Simulation summary

Al2TeO6 [P-31m] | DFT-PBEsol | volume 9.3 Å³/atom
TiNiAl4 [P-1] | HSE12 | theoretical band gap 0.00 eV
wolframite-type MnMoO4 | PBEsol+DMFT | theoretical band gap 2.06 eV
AlB2-type TiB2 [P6/mmm], +3.38% shear strain between [1-100] and [11-20] | r²SCAN+rVV10 | theoretical band gap 0.00 eV [lab value: unstrained TiB2 (P6/mmm): band gap 0 eV (a metal, no gap)]
RuPdAs [F-43m] | DFT-PBEsol | bulk modulus 202 GPa
MgSn3C4N8 [R-3m] | PET-MAD-S 1.6 (machine-learned potential) (remark: without LO-TO splitting) | highest zone-center phonon 1922 cm-1
C2H6Cd [P2_1/c] | HSE06+D3(BJ) | volume 10.5 Å³/atom
In2B2PAs3 [Cm], ε_biax = -1.5% in the (010) plane | HSE03 | theoretical smallest direct gap 0.273 eV
LiTiPb2O6 [I4/m] | DFT (LDA) (remark: doubtful: it includes the strain energy of another functional's geometry) | formation energy -1.79 eV/atom
Zr3Hf2TiGe2P [Amm2], ordered, space group Amm2, 33% unlike pairs | MACE-MPA-0 (machine-learned potential) | volume 18.5 Å³/atom
Ni3Sb4 [C2/m] | MACE-MPA-0 (machine-learned potential) | lowest optical phonon at the zone centre (negative if imaginary) 75.72 cm⁻¹
SrNiIrSn2 [P4/nmm] | vdW-DF-C09 | theoretical band gap 0.00 eV
TaPtSi [F-43m] | DFT-HSE06 | theoretical band gap 0.00 eV
C2H9N11O8 [C2/c], under 1 GPa pressure | rVV10 | lowest optical phonon at the zone centre (negative if imaginary) 23.57 cm⁻¹
ZrRuCoGa [F-43m] | DFT-PBEsol | formation energy -0.52 eV/atom
FePt3Co12 [P4/mmm] | PBEsol+DMFT | largest lasting moment of a d shell in the paramagnet 1.824 μB | largest instantaneous moment of a d shell 2.397 μB